We ran r2SCAN on AlCo3Sc2 (P63/mmc) (on the lattice of Sc2Co3In) and found that its net spin moment is 0.65 μB/atom.
When Pu2SOF2 (I222) is calculated with PBEsol, the net spin moment is 1.67 μB/atom.
We ran PBEsol+SOC on C8H12Cl4N4O2V2 (P-1) (at 0.5 GPa) and found that its net spin moment is 0.06 μB/atom.
We ran SCAN+rVV10 on GaAgU (P63/mmc) and found that its net spin moment is 1.07 μB/atom.
We ran PBEsol on RuInO3 (Pnma) and found that its net spin moment is 0.18 μB/atom.
When In3ZnCo8Mn4 (Pm-3m) (+1% biaxial strain in the (110) plane, other dimensions held) is calculated with r2SCAN, the net spin moment is 1.48 μB/atom.
We ran PBEsol on SrCo3O4 (P4/mmm) (remark: doubtful) and found that its net spin moment is 0.62 μB/atom.
We ran PBEsol on Zn4FeMn (Immm) (+3.38% shear strain between [100] and [001]) and found that its net spin moment is 0.86 μB/atom.
We ran PBEsol on Pd2Ni2Fe7Re3 (P4mm) and found that its net spin moment is 1.11 μB/atom.
We ran rVV10 on MnGeSe4 (C2/m) (spins alternating (001) planes) and found that its net spin moment is 0.00 μB/atom.
We ran r2SCAN on Pb4Mn (Fmmm) (+1% biaxial strain in the (001) plane) (remark: not the ground state) and found that its net spin moment is 0.00 μB/atom.
When Cu2MnSiS3Se (Cm) (at 2.5 GPa) is calculated with HSE06, the net spin moment is 0.62 μB/atom.